PBEsol on HSE06 geometries predicts that the Nᵢ–Nᵢ center in 2H-AlN (charge +1, spin 1/2, about C1 symmetry, nucleus: N with 2 N at 1.34 to 1.39 Å and 1 Al at 1.78 Å, part of the defect, 1.34 Å from the atom with the most spin) has an isotropic part of the nitrogen-14 hyperfine tensor of 12.0 MHz, a dipolar hyperfine coupling T of ¹⁴N (A∥ = A_iso + 2T) of 17.4 MHz, a ¹⁴N nuclear quadrupole coupling constant of 4.52 MHz and a site spin magnetisation (Voronoi-cell integration) of 0.296 electrons.